Computed values

With HISS, we obtain for the half-Heusler NiTiSb (110) surface (film 12.5 angstroms in thickness) a calculated VBM–CBM gap of 0.0 eV. Calculations on ZnNb4Si (P4/mcc) with DFT (PBEsol) yield a calculated VBM–CBM gap of 0.0 eV. With PBEsol+DMFT, we obtain for Ti3Au4Al (I4/mmm) a calculated VBM–CBM gap of 0.0 eV. With r2SCAN+D3(BJ)-ATM, we obtain for Pd9TaCd2 (P4/mmm) a calculated VBM–CBM gap of 0.0 eV. Calculations on In2BeSiN4 (I-42m) with DFT (PBEsol) yield a calculated VBM–CBM gap of 1.3 eV. With DFT (r2SCAN), we obtain for the (010) surface of SrRh2Bi2 (P21/m) (4.7 Å film) a calculated VBM–CBM gap of 0.0 eV. Calculations on a (11-20) film of SrPtAs (about 11 Å thick (on the ordered crystal's own axes), with Ca for the outermost Sr) with DFT (r2SCAN) yield a calculated VBM–CBM gap of 0.0 eV. With optB86b-vdW, we obtain for Ti3ZrS4Se4 (Cm) a calculated VBM–CBM gap of 0.0 eV. Calculations on the Al2CuAgS4 (100) surface (I-42m) (film 5.3 angstroms in thickness) with hybrid DFT (HSE06) yield a calculated VBM–CBM gap of 1.9 eV. With DFT-LDA, we obtain for the AlIn3O6 (11-20) surface (P-6m2) (film 3.4 angstroms in thickness) a calculated VBM–CBM gap of 1.7 eV. Calculations on AgPdY2 (P4/mmm) with hybrid DFT (HSE06) yield a calculated VBM–CBM gap of 0.0 eV. Calculations on Ag3Al (C2/m) with PBEsol+D3(BJ) yield a calculated VBM–CBM gap of 0.0 eV.